DFT results

gamma-Ge3N4 (Fd-3m); HSE06@PBE; calculated energy band gap: 3.35 eV
MoTe4W (P-3m1, #164); HSE06@PBE; calculated energy band gap: 1.11 eV